Calculated properties

formula; symmetry; case; functional; result
Rh2YGe2; I4/mmm, tetragonal; Rh 3d5/2 XPS peak; HSE06; binding energy from the Fermi level 305.60 eV
Ir2Y3Ge3; Cmcm, orthorhombic; Ir 4f XPS peak, reference: iridium, in space group 225; r2SCAN; "binding energy from the Fermi level 59.79 eV; binding energy shift -1.01 eV; initial state part of the shift -1.26 eV; screening part of the shift 0.25 eV"
V2C; Pbcn; V 2p core level, reference: vanadium, in space group 229; r2SCAN; "binding energy from the Fermi level 512.65 eV; binding energy shift 0.55 eV; initial state part of the shift 0.46 eV; screening part of the shift 0.09 eV"
AgTi2; I4/mmm, tetragonal; Ag 3d XPS peak, reference: silver, in space group 225; r2SCAN; "binding energy from the Fermi level 368.73 eV; binding energy shift 0.43 eV; initial state part of the shift 0.68 eV; screening part of the shift -0.26 eV"
HgSn2Bi2; I4/mmm; Sn 3d core level, reference: white tin, in space group 141; r2SCAN; "binding energy from the Fermi level 485.19 eV; binding energy shift 0.29 eV; initial state part of the shift 0.24 eV; screening part of the shift 0.05 eV"
Al3Hf3C5; P6_3/mmc, hexagonal; Hf 4f XPS peak, reference: hafnium, in space group 194; r2SCAN; "binding energy from the Fermi level 14.46 eV; binding energy shift 0.26 eV; initial state part of the shift -0.17 eV; screening part of the shift 0.44 eV"
InCs9O4; I4/mcm, tetragonal; O 1s XPS peak, reference: IrO2, in space group 136; r2SCAN; "binding energy from the Fermi level 528.97 eV; binding energy shift -1.03 eV; initial state part of the shift -1.65 eV; screening part of the shift 0.62 eV"
α-ZrSi; Pnma; Zr 3d core level, reference: zirconium, in space group 194; r2SCAN; "binding energy from the Fermi level 178.99 eV; binding energy shift 0.19 eV; initial state part of the shift -0.05 eV; screening part of the shift 0.24 eV"
Hg4TeSe2S; I-42m; Te 3d core level, reference: NiTe2, in space group 164; r2SCAN; "binding energy from the Fermi level 572.06 eV; binding energy shift -0.56 eV; initial state part of the shift -0.95 eV; screening part of the shift 0.40 eV"
α-stannous oxide; P4/nmm, tetragonal; O 1s XPS peak, reference: IrO2, in space group 136; r2SCAN; "binding energy from the Fermi level 530.01 eV; binding energy shift 0.01 eV; initial state part of the shift -0.42 eV; screening part of the shift 0.43 eV"
Rh3Cr; Pm-3m, cubic; Rh 3d XPS peak, reference: rhodium, in space group 225; r2SCAN; "binding energy from the Fermi level 307.01 eV; binding energy shift -0.19 eV; initial state part of the shift -0.20 eV; screening part of the shift 0.01 eV"
β-tungsten diphosphide; -; P 2p3/2 XPS peak; HSE06; binding energy from the Fermi level 129.35 eV
MnP-type SnPd; -; Sn 3d XPS peak, reference: white tin, in space group 141; r2SCAN; "binding energy from the Fermi level 485.10 eV; binding energy shift 0.20 eV; initial state part of the shift 0.06 eV; screening part of the shift 0.15 eV"
Ti3Se4; P6_3/m, hexagonal; Ti 2p XPS peak, reference: titanium, in space group 194; r2SCAN; "binding energy from the Fermi level 454.24 eV; binding energy shift 0.44 eV; initial state part of the shift 0.65 eV; screening part of the shift -0.21 eV"
Ti7ZrN8; Fm-3m, cubic; Ti 2p XPS peak, reference: titanium, in space group 194; r2SCAN; "binding energy from the Fermi level 454.79 eV; binding energy shift 0.99 eV; initial state part of the shift 1.12 eV; screening part of the shift -0.13 eV"
LaPdIn2; Cmcm; In 3d5/2 core level; HSE06; binding energy from the Fermi level 441.05 eV
molybdenum digermanide; Pnma, orthorhombic; Mo 3d XPS peak, reference: molybdenum, in space group 229; r2SCAN; "binding energy from the Fermi level 227.53 eV; binding energy shift -0.37 eV; initial state part of the shift -0.36 eV; screening part of the shift -0.01 eV"
Rb2Sc2InTe6; C2/m; Sc 2p core level, reference: scandium, in space group 194; r2SCAN; "binding energy from the Fermi level 399.12 eV; binding energy shift 0.82 eV; initial state part of the shift 0.27 eV; screening part of the shift 0.55 eV"
Ga3FeSr; Pm-3m, cubic; Ga 2p XPS peak, reference: gallium, in space group 64; r2SCAN; "binding energy from the Fermi level 1116.50 eV; binding energy shift 0.10 eV; initial state part of the shift 0.09 eV; screening part of the shift 0.01 eV"
CuAl2-type Ta2Ni; I4/mcm; Ni 2p core level, reference: NiAl, in space group 221; r2SCAN; "binding energy from the Fermi level 853.25 eV; binding energy shift 0.45 eV; initial state part of the shift 0.69 eV; screening part of the shift -0.24 eV"
Ta3TiN4; Pm-3m, cubic; Ta 4f XPS peak, reference: tantalum, in space group 229; r2SCAN; "binding energy from the Fermi level 23.94 eV; binding energy shift 2.34 eV; initial state part of the shift 2.50 eV; screening part of the shift -0.16 eV"
InNi2La2; P4/mbm, tetragonal; In 3d5/2 XPS peak; HSE06; binding energy from the Fermi level 440.77 eV
D023 ZrAl3; I4/mmm; Zr 3d core level, reference: zirconium, in space group 194; r2SCAN; "binding energy from the Fermi level 178.63 eV; binding energy shift -0.17 eV; initial state part of the shift -0.31 eV; screening part of the shift 0.14 eV"
AlB2-type ScB2; P6/mmm; Sc 2p core level, reference: scandium, in space group 194; r2SCAN; "binding energy from the Fermi level 397.71 eV; binding energy shift -0.59 eV; initial state part of the shift -1.27 eV; screening part of the shift 0.68 eV"